Within DFT (r2SCAN), Bi substituting for Ta in TaSi4C5 [P3m1] (1 in 4) is found to have an energy of substitution of 4.53 eV.
cubic Ti₄Ir₇Si₆ [Im3̄m] was studied in r2SCAN+D3(BJ)-ATM, where its D(E) averaged from about 0.4 eV below to about 0.4 eV above E_F equals 0.660 states/eV per atom.
Within mBEEF, Ge5Si4C [R3m] (remark: doubtful: it includes the strain energy of another functional's geometry) is found to have a ΔH_f of 0.27 eV atom⁻¹.
Within DFT (LDA), a Fe substitutional on Te in h-GaTe (site fraction 1/16) (remark: doubtful: the moment doesn't fit the electron count, so bands are partly filled on this k-mesh) is found to have a M_tot per cell of 2.494 μB and a highest spin moment of any atom of 2.829 μB.
Within DFT (PBEsol), rhombohedral BaMgAuZn [R3m] is found to have a Θ_D (elastic) of 175.6 K.
hexagonal Ni₂Si [P6̄2m] was studied in r2SCAN+rVV10 (remark: doubtful: the average over energy may be far from the value at the Fermi level itself, and can even change the other way), where its D(E) averaged from about 0.4 eV below to about 0.4 eV above E_F equals 0.402 states/eV per atom.
A two-dimensional crystal of trigonal Pd₃V₂S₈ [P3̄m1] (layer count 2) was studied in rVV10, where its cleavage energy E_cl equals 0.47 J m⁻².
Within HISS, a two-dimensional crystal of ScSe₂ is found to have a calculated widest band gap in the vicinity of the Fermi level of 3.029 eV and a calculated ε(lowest unoccupied) − ε(highest occupied) of 3.029 eV.
Within WC, the (010) face of monoclinic Ga₂AlAsSe₃ [Cm] (thickness t = 3.9 Å) is found to have an electron affinity of 3.48 eV.
Within r2SCAN+rVV10, tetragonal Cu₂MoSe₄ [P4̄2m] is found to have a volume per atom of 23.7 Å3/atom.
Within DFT (PBEsol), tetragonal PdZn₃ [I4/mmm] is found to have a volume per atom of 13.7 Å3/atom.
The (112̄0) face of trigonal ScCo₂ZnGe₂ [P3̄m1] (thickness t = 4.0 Å) was studied in MACE-MPA-0 (machine-learned potential), where its γ_surf equals 1.34 J m⁻².